Calculated properties

According to transition-state theory on r2SCAN+rVV10 with PBEsol's prefactor, an isolated Al atom adsorbed at the B-type ledge of Rh(111) (triangular microfacet geometry) (remark: this method missed its lab check on barriers; the slab's magnetism may be an artefact) has a rate per path of descending the step by a hop (25 °C) of 470 s⁻¹, a rate per path of descending the step by a hop (100 °C) of 47000 s⁻¹, a rate per path of descending the step by a hop (250 °C) of 8.9e+06 s⁻¹ and a rate per path of descending the step by a hop (400 °C) of 1.6e+08 s⁻¹.
According to transition-state theory on RPBE with PBEsol's prefactor, a single Zn adatom at a B step (with a triangular microfacet) of Pd(111) (remark: the same calculation in r2SCAN+rVV10 missed its lab check on barriers; the slab's magnetism may be an artefact) has a rate per path of descending the step by a hop (25 °C) of 1.2e+07 s⁻¹, a rate per path of descending the step by a hop (100 °C) of 1.4e+08 s⁻¹, a rate per path of descending the step by a hop (250 °C) of 2.4e+09 s⁻¹ and a rate per path of descending the step by a hop (400 °C) of 1.2e+10 s⁻¹.